{"compound": "substitutional S on Si sites at the WSi2(110)/TiN(111) interface (tetragonal WSi2, N-terminated TiN)", "system": "Γ = 1/0.71 atoms/nm², 4:9 interface supercell, twisted by 0.2°, TiN lattice strained 1.2% and 0.4%", "method": "DFT-PBEsol", "remark": "the same calculation in r2SCAN missed its lab check; an idealized interface, with no sites tried inside the TiN; the fracture surfaces are metastable", "Rice-Wang change in the work of separation per solute atom (negative if embrittling) (solute on the WSi2 fracture surface) [eV]": -2.44}
{"compound": "Sn replacing Al at the (101)[010] STGB in θ-CuAl2", "system": "A = 0.92 nm² per solute", "method": "DFT (r2SCAN)", "remark": "not checked against measurements; a lower structure of the clean boundary exists", "Rice-Wang change in the work of separation per solute atom (negative if embrittling) (solute at its most stable site on either fracture surface) [eV]": -0.76, "change in the work of separation per area (solute at its most stable site on either fracture surface) [J/m²]": -0.13, "free-surface segregation energy from a substitutional site in bulk CuAl2 (negative if bound) (solute at its most stable site on either fracture surface) [eV]": -1.14}
{"compound": "B at the Σ13 (431)[-111] symmetric tilt grain boundary in bcc Mo", "system": "A = 1.01 nm² per solute", "method": "RPBE", "remark": "only its sign in r2SCAN was checked against measurements", "Rice-Wang change in the work of separation per solute atom (negative if embrittling) (solute left where the cleavage finds it) [eV]": 0.59}
{"compound": "interstitial N at the coincidence interface of Si-terminated NiSi2(111) with Si-terminated 3C-SiC(111)", "system": "one solute atom per 1.13 nm², matched at 9:13 surface cells, rotated by 13.9°, SiC strained by 2.9% and 2.9%", "method": "DFT (r2SCAN)", "remark": "this method missed its lab check; an idealized interface, with no sites tried inside the SiC; the conductor would break within itself first; includes a transfer of charge that parted faces wouldn't have", "Rice-Wang change in the work of separation per solute atom (negative if embrittling) (solute on the SiC fracture surface) [eV]": -0.57, "change in the work of separation per area (solute on the SiC fracture surface) [J/m²]": -0.08}
{"compound": "H dopant at the coincidence-matched Ru(0001)–Ti(0001) heterointerface", "system": "A = 1.01 nm² per solute, coincidence lattice of 16:13 surface meshes, azimuthal rotation 13.9°, Ti strained by 2.2% and 2.2%", "method": "DFT-PBEsol", "remark": "the same calculation in r2SCAN missed its lab check; an idealized interface, with no sites tried inside the Ti; the conductor would break within itself first", "Rice-Wang change in the work of separation per solute atom (negative if embrittling) (solute on the Ti fracture surface) [eV]": -0.37}
{"compound": "P_Al substitutional defect at the coincidence-site interface of NiAl(110) and cubic (3C) SiC(111) with Si termination", "system": "Γ = 1/1.16 atoms/nm², 10:14 interface supercell, twisted by 10.9°, SiC lattice strained 1.4% and -0.6%", "method": "DFT (r2SCAN)", "remark": "this method missed its lab check; an idealized interface, with no sites tried inside the SiC", "Rice-Wang change in the work of separation per solute atom (negative if embrittling) (solute on the NiAl fracture surface) [eV]": 0.14, "change in the work of separation per area (solute on the NiAl fracture surface) [J/m²]": 0.02}
{"compound": "Ni-site Mg at the [1-10] symmetric tilt Σ3 (112) grain boundary in CsCl-type NiAl", "system": "A = 0.80 nm² per solute", "method": "DFT (r2SCAN)", "remark": "not checked against measurements", "Rice-Wang change in the work of separation per solute atom (negative if embrittling) (solute at its most stable site on either fracture surface) [eV]": -1.93, "change in the work of separation per area (solute at its most stable site on either fracture surface) [J/m²]": -0.38, "free-surface segregation energy from a substitutional site in bulk NiAl (negative if bound) (solute at its most stable site on either fracture surface) [eV]": -2.41}
{"compound": "Cu substituting for Al at the coincidence interface of Al3Sc(111) with Ta-terminated WC-type TaN(0001)", "system": "one solute atom per 0.87 nm², matched at 1:4 surface cells, rotated by 0°, TaN strained by -1.6% and -1.6%", "method": "DFT (r2SCAN)", "remark": "this method missed its lab check; an idealized interface, with no sites tried inside the TaN; the host has moments that may be an artifact; the conductor would break within itself first", "Rice-Wang change in the work of separation per solute atom (negative if embrittling) (solute on the Al3Sc fracture surface) [eV]": 0.18, "change in the work of separation per area (solute on the Al3Sc fracture surface) [J/m²]": 0.03}
{"compound": "Co at the coincidence interface of Cu(111) with Si-terminated 3C-SiC(111)", "system": "one solute atom per 0.72 nm², matched at 13:9 surface cells, rotated by 13.9°, SiC strained by -1.4% and -1.4%", "method": "DFT (r2SCAN)", "remark": "this method missed its lab check; an idealized interface, with no sites tried inside the SiC; the conductor would break within itself first; includes a transfer of charge that parted faces wouldn't have", "Rice-Wang change in the work of separation per solute atom (negative if embrittling) (solute on the SiC fracture surface) [eV]": 0.24, "change in the work of separation per area (solute on the SiC fracture surface) [J/m²]": 0.05}
{"compound": "Sb on the Si site at the Σ11 (113)[1-10] symmetric tilt grain boundary in fluorite CoSi2", "system": "A = 0.94 nm² per solute", "method": "DFT (r2SCAN)", "remark": "not checked against measurements; the host has moments that may be an artifact; the fracture surfaces are metastable", "Rice-Wang change in the work of separation per solute atom (negative if embrittling) (solute at its most stable site on either fracture surface) [eV]": -2.13, "change in the work of separation per area (solute at its most stable site on either fracture surface) [J/m²]": -0.36, "free-surface segregation energy from a substitutional site in bulk CoSi2 (negative if bound) (solute at its most stable site on either fracture surface) [eV]": -2.75}
{"compound": "P substituting for Si at the coincidence interface of C54 TiSi2(001) with Si-terminated 3C-SiC(111)", "system": "1 solute per 0.59 nm², 3:7 surface-cell coincidence, twist 10.7°, SiC strain 1.6% and 1%, axes set so that a < b < c", "method": "RPBE", "remark": "the same calculation in r2SCAN missed its lab check; an idealized interface, with no sites tried inside the SiC; includes a transfer of charge that parted faces wouldn't have", "Rice-Wang change in the work of separation per solute atom (negative if embrittling) (solute on the SiC fracture surface) [eV]": -0.89}
{"compound": "W segregating to the (21-31) twin boundary of hexagonal close-packed Ru", "system": "A = 0.93 nm² per solute", "method": "DFT-PBEsol", "remark": "only its sign in r2SCAN was checked against measurements", "Rice-Wang change in the work of separation per solute atom (negative if embrittling) (solute left where the cleavage finds it) [eV]": 0.41}
{"compound": "C at the coincidence interface of Cu(111) with Ta-terminated WC-type TaN(0001)", "system": "one solute atom per 0.66 nm², matched at 4:3 surface cells, rotated by 30°, TaN strained by -0.6% and -0.6%", "method": "DFT-PBEsol", "remark": "the same calculation in r2SCAN missed its lab check; an idealized interface, with no sites tried inside the TaN; the two sides sheared, so it depends on the coverage; the conductor would break within itself first", "Rice-Wang change in the work of separation per solute atom (negative if embrittling) (solute on the TaN fracture surface) [eV]": -0.68}
{"compound": "O at the fcc Cu Σ13 (431)[-111] symmetric tilt boundary", "system": "A = 0.98 nm² per solute", "method": "DFT (r2SCAN)", "remark": "only its sign was checked against measurements", "Rice-Wang change in the work of separation per solute atom (negative if embrittling) (solute left where the cleavage finds it) [eV]": -0.54, "change in the work of separation per area (solute left where the cleavage finds it) [J/m²]": -0.09}
{"compound": "MnP-type NiSi with Cl substituted on Si sites at the (110) twin boundary", "system": "A = 0.68 nm² per solute", "method": "DFT (r2SCAN)", "remark": "not checked against measurements; the fracture surfaces are metastable", "Rice-Wang change in the work of separation per solute atom (negative if embrittling) (solute left where the cleavage finds it) [eV]": -2.96, "change in the work of separation per area (solute left where the cleavage finds it) [J/m²]": -0.70, "free-surface segregation energy from a substitutional site in bulk NiSi (negative if bound) (solute left where the cleavage finds it) [eV]": -3.44}
{"compound": "Th at the coherent interface of Ir(111) with Ru(0001)", "system": "one solute atom per 0.77 nm², matched at 1:1 surface cells, rotated by 0°, Ru strained by 0.5% and 0.5%", "method": "DFT (r2SCAN)", "remark": "this method missed its lab check; an idealized interface, with no sites tried inside the Ru; the conductor would break within itself first", "Rice-Wang change in the work of separation per solute atom (negative if embrittling) (solute on the Ir fracture surface) [eV]": -4.39, "change in the work of separation per area (solute on the Ir fracture surface) [J/m²]": -0.92}
{"compound": "interstitial C at the Σ5 (310)[001] symmetric tilt grain boundary in CsCl-type RuAl", "system": "one solute atom per 0.84 nm²", "method": "DFT (r2SCAN)", "remark": "not checked against measurements", "Rice-Wang change in the work of separation per solute atom (negative if embrittling) (solute left where the cleavage finds it) [eV]": -0.40, "change in the work of separation per area (solute left where the cleavage finds it) [J/m²]": -0.08, "free-surface segregation energy from an interstitial site in bulk RuAl (negative if bound) (solute left where the cleavage finds it) [eV]": -1.22}
{"compound": "C segregant at the N-terminated Rh(111)/WC-type TaN(0001) coincidence interface", "system": "Γ = 1/1.00 atoms/nm², 16:13 interface supercell, twisted by 13.9°, TaN lattice strained 1.5% and 1.5%", "method": "RPBE", "remark": "the same calculation in r2SCAN missed its lab check; an idealized interface, with no sites tried inside the TaN; the fracture surfaces are metastable", "Rice-Wang change in the work of separation per solute atom (negative if embrittling) (solute on the Rh fracture surface) [eV]": -0.29}
{"compound": "C54 TiSi2 with S substituted on Si sites at the (011) twin boundary", "system": "one solute atom per 1.13 nm², Miller indices for the setting with short a, intermediate b and long c", "method": "DFT (r2SCAN)", "remark": "not checked against measurements", "Rice-Wang change in the work of separation per solute atom (negative if embrittling) (solute at its most stable site on either fracture surface) [eV]": -2.00, "change in the work of separation per area (solute at its most stable site on either fracture surface) [J/m²]": -0.28, "free-surface segregation energy from a substitutional site in bulk TiSi2 (negative if bound) (solute at its most stable site on either fracture surface) [eV]": -1.95}
{"compound": "F (interstitial) at the Al3Sc/TiN coincidence interface ((111)∥(111), N-terminated TiN)", "system": "Γ = 1/0.87 atoms/nm², 1:4 interface supercell, twisted by 0°, TiN lattice strained -3.4% and -3.4%", "method": "DFT (r2SCAN)", "remark": "this method missed its lab check; an idealized interface, with no sites tried inside the TiN; the fracture surfaces are metastable; the conductor would break within itself first", "Rice-Wang change in the work of separation per solute atom (negative if embrittling) (solute on the Al3Sc fracture surface) [eV]": -1.39, "change in the work of separation per area (solute on the Al3Sc fracture surface) [J/m²]": -0.26}
{"compound": "F at the Mo(110)/N-terminated wurtzite AlN(000-1) coincidence interface", "system": "Γ = 1/0.84 atoms/nm², 6:5 interface supercell, twisted by 19.5°, AlN lattice strained 1.4% and -0.6%", "method": "RPBE", "remark": "the same calculation in r2SCAN missed its lab check; an idealized interface, with no sites tried inside the AlN; a lower, rearranged form isn't counted; a lower, rearranged form on a fracture surface isn't counted", "Rice-Wang change in the work of separation per solute atom (negative if embrittling) (solute on the Mo fracture surface) [eV]": -1.95}
{"compound": "W at the coincidence interface of Ru(0001) with O-terminated α-quartz SiO2(0001)", "system": "one solute atom per 0.82 nm², matched at 13:4 surface cells, rotated by 13.9°, SiO2 strained by -0.9% and -0.9%", "method": "DFT-PBEsol", "remark": "the same calculation in r2SCAN missed its lab check; an idealized interface, with no sites tried inside the SiO2; the fracture surfaces are metastable; the bare oxygen-rich face may have a lower form", "Rice-Wang change in the work of separation per solute atom (negative if embrittling) (solute on the Ru fracture surface) [eV]": 0.92}
{"compound": "S in place of Al at the RuAl(110) / TiN(111) (N-terminated) coincidence interface", "system": "Γ = 1/1.64 atoms/nm², 13:21 interface supercell, twisted by 11.3°, TiN lattice strained 1.7% and -1.2%", "method": "RPBE", "remark": "the same calculation in r2SCAN missed its lab check; an idealized interface, with no sites tried inside the TiN", "Rice-Wang change in the work of separation per solute atom (negative if embrittling) (solute on the RuAl fracture surface) [eV]": -0.99}
{"compound": "Cd at the Σ7 (321)[-111] symmetric tilt grain boundary in fcc Al", "system": "one solute atom per 1.19 nm²", "method": "RPBE", "remark": "only its sign in r2SCAN was checked against measurements", "Rice-Wang change in the work of separation per solute atom (negative if embrittling) (solute at its most stable site on either fracture surface) [eV]": -0.46}